First-principles data

[r²SCAN+rVV10 with HSE06 band edges] monolayer Bi2Se3 contacted by Os (0001) (remark: the sheet didn't stay whole; this method failed a lab check: a barrier's change between two contacts, against spectra): φBn = -0.421 eV
[r²SCAN with hybrid band edges] amorphous Ti0.7Ga0.3O1.85 on monolayer MoTe2 (remark: a learned potential made the glass; this method failed its lab check): Ec(Ti0.7Ga0.3O1.85) - Ec(MoTe2) = 0.206 eV
[r²SCAN with hybrid band edges] film of a-Ge0.7Si0.3O2 on monolayer WSe2 (remark: a learned potential made the glass; this method failed its lab check): Ec(Ge0.7Si0.3O2) - Ec(WSe2) = 0.354 eV
[r²SCAN+rVV10 with HSE06 band edges] Pd(111) on Si3N4(10−10) (α-silicon nitride structure): φBn = 4.52 eV
[r²SCAN+rVV10 with HSE06 band edges] monolayer PbI2 on Cu(111) (remark: this method failed a lab check: a barrier's change between two contacts, against spectra): φBn = -0.239 eV
[r²SCAN with hybrid band edges] film of a-CaO on Ge7Sn (remark: a learned potential made the glass; this method failed its lab check): Ec(CaO) - Ec(Ge7Sn) = 2.777 eV
[r²SCAN+rVV10 with HSE06 band edges] monolayer PbI2 contacted by PtTe (remark: this method failed a lab check: a barrier's change between two contacts, against spectra): φBn = 0.442 eV
[r²SCAN+rVV10 with HSE06 band edges] Pt (111)/LaInO3 (010) (orthorhombic perovskite structure) stack: φBn = 2.42 eV
[r²SCAN+rVV10 with HSE06 band edges] Y (0001)/LiTaO3 (11−20) (lithium niobate structure) stack: φBn = 0.67 eV
[r²SCAN+rVV10 with HSE06 band edges] monolayer Bi2Te3 contacted by W (111) (remark: this method failed a lab check: a barrier's change between two contacts, against spectra): φBn = -0.888 eV, φBp = 1.325 eV
[r²SCAN with HSE06 band edges] Fe3Pt/GaN (000-1) contact (remark: this method failed its lab check): φBn = 1.34 eV, φBp = 1.81 eV
[r²SCAN+rVV10 with HSE06 band edges] cubic ZrB12 (100)/rhombohedral GeSb2Te4 (0001) interface (remark: this method failed a lab check: a barrier's change between two metals on one substrate): φBn = -0.03 eV, φBp = 0.16 eV
[r²SCAN with HSE06 band edges] NiSi/β-Ga2O3 (100) contact (remark: this method failed its lab check): φBn = 0.51 eV, φBp = 3.67 eV
[r²SCAN+rVV10 with HSE06 band edges] tetragonal NbAs (001)/tetragonal MgF2 (100) interface (remark: this method failed a lab check: a barrier's change between two metals on one substrate): φBn = 2.55 eV
[r²SCAN+rVV10 with HSE06 band edges] D0a Cu3Al (100)/orthorhombic PbCl2 (001) interface (remark: this method failed a lab check: a barrier's change between two metals on one substrate): φBn = 0.98 eV
[r²SCAN with HSE06 band edges] Sc5Sn3 on Ga2AsSb(001) (remark: this method failed its lab check): φBn = 0.12 eV, φBp = 0.29 eV